Relaxed structures from a DFT study of N on P's site at the P core of the 30° Shockley partial in BP (F-43m)

They can include metastable forms and reference structures, such as a clean host or a free molecule. Learned potentials proposed many of the starting structures, and made any amorphous part.

The defect in the dipole's cell (B288NP287), relaxed in r2SCAN:
576
Lattice="17.1489 -15.7539 0.7958 16.2748 15.7539 -0.6512 0 0 12.8304" pbc="T T T"
P 10.003 7.533 -0.247
B 11.875 8.185 -0.156
B 22.994 8.203 -0.193
P 13.758 4.9 -0.103
P 19.333 4.911 -0.083
B 15.616 5.556 -0.082
B 21.171 5.576 -0.124
P 15.605 7.522 -0.094
P 21.156 7.533 -0.133
B 17.461 8.176 -0.089
P 17.471 10.14 -0.066
P 11.894 10.163 -0.135
B 13.77 10.806 -0.075
B 19.324 10.795 -0.086
P 17.537 2.288 -0.015
B 13.796 2.933 -0.05
B 19.373 2.95 -0.04
P 13.819 12.774 -0.011
P 19.358 12.755 -0.032
B 15.694 13.43 0.014
P 15.778 -0.333 0.083
B 12.036 0.305 0.078
B 17.612 0.324 0.064
B 10.341 -2.333 0.221
B 21.468 -2.28 0.212
P 10.184 -0.386 0.166
P 23.419 -5.55 0.361
B 8.551 -4.948 0.397
B 25.29 -4.865 0.449
P 8.537 -2.999 0.408
P 25.293 -2.86 0.407
P 6.719 -5.61 0.476
B 4.924 -2.346 0.565
B 27.212 -2.252 0.729
P 5.067 -0.384 0.729
B 3.259 0.319 0.804
P 32.977 -0.337 0.93
B 31.159 0.336 0.972
P 3.389 2.297 0.966
B 5.289 2.918 1.049
P 27.37 -0.282 1.09
P 5.317 4.901 1.113
B 27.601 3.026 1.229
P 27.619 4.968 1.257
B 7.191 5.547 1.257
B 9.069 8.21 1.323
P 9.056 2.162 1.426
P 25.769 2.397 1.412
P 10.934 4.868 1.422
B 23.933 5.613 1.374
P 23.921 7.555 1.381
B 10.949 2.872 1.486
B 22.139 2.969 1.504
P 16.555 4.905 1.53
P 22.104 4.928 1.466
B 12.805 5.541 1.48
B 18.403 5.563 1.521
P 12.804 7.52 1.464
P 18.389 7.526 1.51
B 14.671 8.174 1.505
B 20.237 8.187 1.482
P 14.688 10.145 1.529
P 20.245 10.15 1.502
B 16.552 10.798 1.546
B 20.401 0.333 1.641
P 14.748 2.284 1.576
P 20.314 2.297 1.564
B 16.596 2.941 1.575
P 16.598 12.765 1.605
B 18.458 13.423 1.597
B 16.831 -12.773 1.749
P 12.982 -0.345 1.7
P 18.568 -0.33 1.67
P 24.076 -0.274 1.667
B 14.828 0.322 1.669
P 14.973 -13.433 1.755
P 16.871 -10.808 1.807
B 18.733 -10.158 1.826
P 18.747 -8.19 1.848
B 15.034 -7.529 1.842
P 15.018 -5.569 1.83
B 16.863 -4.914 1.82
P 11.267 -2.973 1.843
P 16.817 -2.951 1.772
B 13.094 -2.304 1.779
B 18.662 -2.294 1.771
B 9.01 0.137 1.751
B 13.186 -10.138 1.853
P 13.189 -8.183 1.87
B 20.61 -7.539 1.89
P 20.602 -5.566 1.871
B 11.309 -4.929 1.881
B 22.462 -4.902 1.93
P 22.43 -2.928 1.863
B 24.283 -2.232 1.922
P 24.354 -8.214 2.029
B 9.49 -7.545 1.964
P 9.477 -5.595 1.972
B 7.624 -2.122 2.001
N 7.64 -0.565 1.979
B 25.764 0.537 1.987
P 26.233 -5.551 2.096
B 5.82 -4.94 2.099
P 5.836 -2.976 2.144
B 28.117 -4.922 2.252
P 28.156 -2.948 2.321
B 6.305 0.151 2.292
B 30.059 -2.313 2.396
P 2.297 -0.346 2.372
B 0.473 0.33 2.417
P 30.249 -0.333 2.56
B 28.469 0.339 2.636
P 6.269 2.195 2.636
P 28.516 2.334 2.777
B 8.13 2.879 2.944
P 8.134 4.871 2.905
B 26.697 5.623 2.88
B 24.839 3.117 2.978
P 24.839 5.018 2.972
B 10.001 5.545 2.992
P 10.005 7.536 2.96
B 22.999 8.189 3.011
P 11.936 2.262 3.132
P 23.055 2.335 3.113
P 13.757 4.899 3.103
P 19.336 4.909 3.123
B 15.615 5.556 3.124
B 21.176 5.572 3.081
P 15.604 7.521 3.112
P 21.158 7.528 3.073
B 11.874 8.188 3.053
B 17.46 8.176 3.117
P 17.471 10.14 3.139
P 11.892 10.166 3.074
B 13.767 10.807 3.135
B 19.324 10.796 3.123
B 23.09 0.356 3.217
P 17.542 2.288 3.189
B 13.794 2.933 3.155
B 19.379 2.947 3.165
P 13.813 12.776 3.2
P 19.358 12.758 3.178
B 15.688 13.43 3.225
P 17.738 -13.44 3.34
P 15.789 -0.333 3.28
P 21.301 -0.316 3.279
B 12.017 0.306 3.282
B 17.627 0.325 3.263
B 14.077 -12.761 3.385
B 19.613 -12.783 3.366
P 14.103 -10.8 3.437
P 19.657 -10.816 3.43
B 15.953 -10.148 3.42
P 15.961 -8.185 3.441
B 17.814 -7.533 3.447
P 17.8 -5.568 3.433
B 14.085 -4.918 3.432
P 14.038 -2.958 3.386
P 19.61 -2.949 3.399
B 15.875 -2.296 3.362
B 21.456 -2.279 3.422
P 10.165 -0.385 3.356
B 21.531 -10.175 3.491
P 10.422 -8.191 3.543
P 21.548 -8.196 3.509
B 12.263 -7.532 3.484
P 12.247 -5.579 3.474
B 19.654 -4.915 3.454
B 10.336 -2.328 3.457
B 23.417 -7.54 3.599
P 23.421 -5.55 3.567
B 8.541 -4.934 3.582
P 8.518 -2.964 3.586
P 25.306 -2.873 3.608
P 6.717 -5.615 3.679
B 25.295 -4.87 3.654
B 4.93 -2.348 3.791
B 27.237 -2.264 3.919
P 5.115 -0.38 3.888
B 25.801 0.532 3.875
B 3.278 0.319 3.961
P 27.481 -0.296 4.189
P 32.956 -0.337 4.154
B 31.134 0.335 4.202
P 3.391 2.296 4.158
B 5.289 2.915 4.225
P 5.318 4.901 4.301
B 27.615 3.032 4.406
P 25.793 2.391 4.477
P 27.624 4.971 4.455
B 7.191 5.549 4.46
B 9.069 8.211 4.531
P 9.116 2.229 4.645
P 10.953 4.893 4.63
B 23.932 5.612 4.606
P 23.922 7.553 4.603
B 10.983 2.917 4.696
B 22.135 2.969 4.722
P 16.555 4.904 4.736
P 22.101 4.928 4.681
B 12.818 5.555 4.688
B 18.401 5.559 4.726
P 12.811 7.527 4.671
P 18.384 7.519 4.716
B 14.676 8.178 4.712
B 20.229 8.172 4.689
P 14.691 10.146 4.735
P 20.229 10.125 4.709
P 24.18 -0.269 4.764
P 14.754 2.284 4.778
P 20.31 2.297 4.779
B 16.599 2.941 4.779
B 16.554 10.799 4.753
P 16.597 12.765 4.81
B 18.454 13.424 4.802
P 13.017 -0.344 4.884
P 18.558 -0.33 4.891
B 14.847 0.321 4.864
B 20.384 0.332 4.869
P 14.967 -13.433 4.968
B 16.827 -12.772 4.959
P 16.869 -10.808 5.015
B 18.731 -10.156 5.033
B 15.035 -7.529 5.049
P 15.017 -5.57 5.037
B 16.862 -4.914 5.028
P 11.286 -2.983 5.043
P 16.816 -2.952 4.98
B 13.107 -2.306 4.983
B 18.659 -2.294 4.98
B 9.266 0.276 4.986
B 13.189 -10.136 5.057
P 13.19 -8.183 5.076
P 18.747 -8.187 5.055
B 20.61 -7.536 5.096
P 20.604 -5.562 5.078
B 11.318 -4.938 5.084
B 22.467 -4.896 5.135
P 22.44 -2.919 5.066
B 24.306 -2.225 5.112
P 24.353 -8.212 5.237
B 9.494 -7.556 5.16
P 9.486 -5.612 5.156
P 26.23 -5.548 5.306
B 5.794 -4.985 5.31
B 7.622 -2.427 5.27
P 5.798 -3.045 5.359
B 28.112 -4.916 5.465
P 28.147 -2.938 5.537
B 30.045 -2.307 5.61
P 2.309 -0.345 5.558
B 0.49 0.331 5.607
B 5.917 0.308 5.567
P 7.615 -0.538 5.681
P 30.167 -0.323 5.794
B 28.32 0.363 5.874
P 6.194 2.265 5.858
P 28.47 2.341 5.989
P 8.127 4.874 6.113
B 26.703 5.609 6.086
B 8.122 2.877 6.152
B 24.901 2.963 6.177
P 24.871 4.936 6.175
B 10.003 5.548 6.199
P 10.005 7.538 6.167
B 22.994 8.189 6.219
P 11.967 2.277 6.338
P 23.08 2.315 6.314
P 13.767 4.907 6.311
P 19.332 4.909 6.332
B 15.622 5.56 6.332
B 21.17 5.571 6.29
P 15.606 7.524 6.321
P 21.154 7.525 6.281
B 11.877 8.188 6.259
B 17.46 8.175 6.325
P 17.467 10.138 6.348
P 11.894 10.165 6.279
B 13.77 10.807 6.339
B 19.318 10.789 6.33
B 23.223 0.359 6.399
P 17.538 2.287 6.398
B 13.814 2.943 6.363
B 19.373 2.948 6.374
P 13.818 12.775 6.404
P 19.344 12.751 6.383
B 15.692 13.431 6.428
P 17.743 -13.439 6.543
P 10.332 -0.366 6.548
P 15.784 -0.334 6.49
P 21.371 -0.318 6.468
B 12.123 0.313 6.482
B 17.614 0.323 6.474
B 14.055 -12.767 6.596
B 19.615 -12.782 6.566
P 14.095 -10.803 6.646
P 19.657 -10.815 6.633
B 15.949 -10.151 6.629
P 15.96 -8.186 6.649
P 17.801 -5.567 6.641
B 14.084 -4.919 6.64
P 14.042 -2.959 6.594
P 19.614 -2.946 6.605
B 15.876 -2.297 6.571
B 21.467 -2.28 6.626
B 21.532 -10.178 6.692
P 21.548 -8.196 6.714
B 12.263 -7.538 6.693
B 17.814 -7.533 6.654
P 12.247 -5.584 6.682
B 19.656 -4.913 6.661
B 10.366 -2.344 6.652
P 10.421 -8.197 6.751
B 23.417 -7.538 6.806
P 23.418 -5.548 6.775
B 8.578 -5.026 6.792
P 8.579 -3.116 6.788
P 25.294 -2.86 6.822
P 6.72 -5.63 6.885
B 25.29 -4.864 6.864
B 4.906 -2.349 6.992
B 27.213 -2.252 7.145
P 4.958 -0.355 7.128
B 3.18 0.331 7.205
P 32.978 -0.338 7.342
B 31.16 0.336 7.387
P 3.368 2.308 7.376
P 27.372 -0.282 7.505
B 5.268 2.95 7.451
P 5.307 4.92 7.518
B 27.601 3.027 7.645
P 27.618 4.971 7.674
B 7.187 5.554 7.668
B 9.069 8.213 7.737
P 9.145 2.243 7.839
P 25.769 2.397 7.827
P 10.961 4.902 7.836
B 23.933 5.608 7.789
P 23.923 7.547 7.795
B 11.002 2.93 7.899
B 22.139 2.967 7.92
P 16.557 4.905 7.946
P 22.103 4.925 7.881
B 12.824 5.561 7.895
B 18.403 5.56 7.936
P 12.813 7.532 7.879
P 18.385 7.52 7.925
B 14.677 8.181 7.92
B 20.231 8.173 7.897
P 14.69 10.149 7.945
P 20.232 10.127 7.914
P 7.679 -0.545 8.026
P 14.76 2.287 7.992
P 20.313 2.296 7.979
B 16.602 2.943 7.991
B 16.552 10.8 7.962
P 16.594 12.766 8.022
B 18.451 13.423 8.012
P 13.036 -0.343 8.112
P 18.566 -0.33 8.086
P 24.075 -0.274 8.083
B 9.392 0.295 8.117
B 14.858 0.323 8.087
B 20.399 0.332 8.056
P 14.972 -13.433 8.169
B 16.829 -12.773 8.162
P 16.87 -10.808 8.222
B 18.732 -10.157 8.239
P 15.018 -5.57 8.246
B 16.863 -4.914 8.236
P 16.818 -2.951 8.188
B 13.114 -2.306 8.196
B 18.662 -2.294 8.186
B 13.187 -10.138 8.269
P 13.189 -8.184 8.286
P 18.746 -8.189 8.263
B 15.034 -7.53 8.258
B 20.609 -7.539 8.303
P 20.601 -5.566 8.286
B 11.321 -4.941 8.296
B 22.461 -4.901 8.345
P 11.293 -2.982 8.253
P 22.429 -2.928 8.278
B 24.283 -2.232 8.337
P 24.352 -8.209 8.443
B 9.499 -7.567 8.38
P 9.495 -5.63 8.383
B 7.653 -2.445 8.38
B 25.765 0.537 8.402
P 26.233 -5.549 8.512
B 5.8 -4.984 8.511
P 5.814 -3.041 8.543
B 28.117 -4.921 8.668
P 28.156 -2.947 8.737
B 6.028 0.292 8.697
B 30.06 -2.312 8.812
P 2.281 -0.347 8.794
B 0.461 0.331 8.842
P 30.252 -0.333 8.977
P 6.217 2.257 9.046
B 28.471 0.34 9.053
P 28.516 2.335 9.193
B 8.133 2.877 9.348
P 8.131 4.875 9.314
B 26.697 5.624 9.302
B 24.839 3.117 9.395
P 24.839 5.018 9.39
B 10.005 5.55 9.405
P 10.005 7.54 9.375
B 23.001 8.18 9.427
P 11.96 2.277 9.549
P 23.055 2.335 9.529
P 13.766 4.907 9.519
P 19.336 4.908 9.54
B 15.621 5.56 9.54
B 21.176 5.57 9.497
P 15.607 7.525 9.528
P 21.158 7.524 9.488
B 11.877 8.19 9.469
B 17.461 8.177 9.533
P 11.892 10.168 9.49
B 19.325 10.793 9.536
B 23.089 0.355 9.633
P 17.543 2.288 9.607
B 13.81 2.941 9.573
B 19.38 2.947 9.582
P 17.472 10.141 9.555
B 13.768 10.808 9.551
P 13.814 12.776 9.618
P 19.36 12.756 9.588
B 15.688 13.431 9.643
P 10.278 -0.37 9.746
P 15.794 -0.333 9.705
P 21.3 -0.316 9.696
B 12.088 0.313 9.697
B 17.629 0.325 9.685
P 17.732 -13.438 9.757
B 14.078 -12.761 9.802
B 19.603 -12.779 9.782
P 19.653 -10.813 9.846
B 15.953 -10.149 9.837
P 17.8 -5.569 9.85
P 14.046 -2.957 9.806
P 19.609 -2.95 9.816
B 15.879 -2.296 9.781
B 21.456 -2.279 9.837
P 14.103 -10.8 9.854
B 21.527 -10.169 9.906
P 15.961 -8.185 9.858
P 21.546 -8.192 9.925
B 12.264 -7.533 9.903
B 17.815 -7.534 9.863
P 12.249 -5.58 9.893
B 14.087 -4.918 9.85
B 19.653 -4.916 9.87
B 10.359 -2.331 9.856
P 10.423 -8.189 9.969
B 23.416 -7.538 10.015
P 23.42 -5.549 9.983
B 8.563 -4.976 9.998
P 8.558 -3.031 9.98
P 25.305 -2.872 10.024
P 6.722 -5.627 10.091
B 25.295 -4.87 10.069
B 4.939 -2.353 10.189
B 27.236 -2.264 10.335
P 5.095 -0.383 10.307
B 25.801 0.532 10.29
B 3.259 0.322 10.398
P 27.481 -0.296 10.605
P 32.959 -0.337 10.578
B 31.134 0.335 10.624
P 3.382 2.301 10.576
B 5.274 2.937 10.647
P 5.312 4.913 10.722
B 27.616 3.032 10.823
P 25.793 2.391 10.893
P 27.624 4.972 10.874
B 7.19 5.549 10.875
B 9.068 8.211 10.947
P 9.117 2.248 11.041
P 10.954 4.896 11.045
B 23.932 5.615 11.025
P 23.921 7.557 11.024
B 10.985 2.923 11.108
B 22.135 2.97 11.139
P 22.102 4.93 11.099
B 12.819 5.557 11.103
B 18.402 5.56 11.143
P 12.812 7.529 11.087
P 18.385 7.52 11.133
B 14.677 8.179 11.128
B 20.23 8.174 11.104
P 20.232 10.127 11.123
P 24.18 -0.268 11.179
P 14.753 2.285 11.201
P 20.31 2.297 11.196
B 16.599 2.941 11.199
P 16.555 4.904 11.153
P 14.693 10.147 11.152
B 16.557 10.8 11.169
P 16.602 12.766 11.227
B 18.463 13.425 11.216
P 13.008 -0.344 11.323
P 18.559 -0.33 11.311
B 9.282 0.301 11.283
B 14.842 0.322 11.296
B 20.384 0.332 11.287
P 14.968 -13.433 11.386
B 16.828 -12.773 11.379
P 16.869 -10.808 11.433
B 16.862 -4.914 11.445
P 16.817 -2.951 11.399
B 13.106 -2.306 11.402
B 18.659 -2.294 11.398
B 18.732 -10.157 11.452
B 13.189 -10.135 11.474
P 13.19 -8.182 11.495
P 18.747 -8.188 11.473
B 15.035 -7.529 11.466
B 20.611 -7.537 11.514
P 15.017 -5.569 11.455
P 20.604 -5.563 11.495
B 11.316 -4.932 11.503
P 11.286 -2.976 11.458
P 22.44 -2.92 11.482
B 24.306 -2.225 11.528
B 9.491 -7.544 11.592
P 9.481 -5.593 11.595
B 22.467 -4.897 11.551
B 7.625 -2.415 11.612
P 24.353 -8.212 11.651
P 26.23 -5.548 11.722
B 5.799 -4.984 11.72
P 7.634 -0.536 11.659
P 5.807 -3.047 11.765
B 28.111 -4.917 11.881
P 28.147 -2.939 11.953
B 30.044 -2.308 12.027
P 2.329 -0.347 11.991
B 0.501 0.33 12.037
B 5.999 0.317 12.001
P 30.165 -0.323 12.212
B 28.319 0.362 12.29
P 6.201 2.269 12.263
P 28.471 2.34 12.405
P 8.125 4.868 12.525
B 26.702 5.613 12.505
B 8.108 2.868 12.561
B 24.901 2.965 12.593
P 24.871 4.938 12.591
B 9.997 5.541 12.614
P 23.081 2.316 12.73
B 23.224 0.36 12.814
P 11.939 2.264 12.758
P 21.373 -0.318 12.883
P 17.747 -13.44 12.964
B 14.056 -12.767 13.012
B 19.62 -12.786 12.99
B 15.949 -10.151 13.045
P 14.036 -2.956 13.014
P 19.615 -2.946 13.021
B 15.872 -2.297 12.989
P 14.095 -10.803 13.062
P 19.66 -10.818 13.053
B 21.535 -10.182 13.117
P 15.96 -8.186 13.066
P 21.55 -8.199 13.134
B 12.261 -7.534 13.11
B 17.814 -7.533 13.071
P 12.243 -5.578 13.101
P 17.802 -5.568 13.057
B 14.082 -4.917 13.058
B 19.656 -4.913 13.078
P 10.418 -8.191 13.173
B 23.418 -7.54 13.223
